Simulation summary

* Rb3Ce2NdSe6 [C2/m]: r2SCAN+rVV10 shifted to the HSE06 gap refractive index at long wavelengths 2.06, electronic permittivity 4.24, refractive index at 589 nm 2.12, birefringence at long wavelengths 0.095, birefringence at 589 nm 0.111, Abbe number 23
* Ni8Zn2As [Immm]: DFT-r2SCAN states at the Fermi level per eV per atom of its element (Ni 3d) 0.89, states at the Fermi level per eV per atom of its element (Zn 3d) 0.015, states at the Fermi level per eV per atom of its element (As 4s) 0.027, states at the Fermi level per eV per atom of its element (As 4p) 0.28
* Zr2MnRu [Fm-3m]: DFT-r2SCAN electrons per atom (filled shells, Zr 4d) 3.1, band centre from the Fermi level (filled shells, Zr 4d) -2.32 eV, electrons per atom (filled shells, Mn 3d) 5.7, band centre from the Fermi level (filled shells, Mn 3d) -2.70 eV, electrons per atom (filled shells, Ru 4d) 7.4, band centre from the Fermi level (filled shells, Ru 4d) -2.60 eV
* Ho2CF2 [P-3m1]: r2SCAN shifted to the HSE06 gap (remark: 4f levels left out) theoretical onset above band gap 0.20 eV, onset of direct absorption at 10 per μm 2.28 eV, direct absorption at 589 nm 0.00 per μm, efficiency of an ideal solar cell 0.5 μm thick by direct absorption 17.8 %